{"compound": "GeO₂-covered Ge(110)", "system": "Ge dangling bond (backed by three Ge) (charge -1; 0.5 Å into the Ge from the interface; nearest its centre are Ge at 0.0 Å, Ge at 2.5 Å and Ge at 2.5 Å) in a stack", "method": "PBEsol on HSE06 geometries", "remark": "atoms' shifts narrowly missed their lab check; one small model of the interface", "initial-state Ge 2p BE with the defect minus that without it, for one atom 0.0 Å from the defect center [eV]": -0.78, "defect-induced ΔE_B(Ge 2p) (initial state, averaged over 3 atoms 2.5 Å from the defect center) [eV]": -0.44, "initial-state O 1s BE with the defect minus that without it, for one atom 3.2 Å from the defect center [eV]": -0.25, "defect-induced ΔE_B(O 1s) (initial state, averaged over 2 atoms 3.4 Å from the defect center) [eV]": -0.35, "initial-state O 1s BE with the defect minus that without it, for one atom 3.6 Å from the defect center [eV]": -0.24, "initial-state Ge 2p BE with the defect minus that without it, for one atom 3.7 Å from the defect center [eV]": -0.25}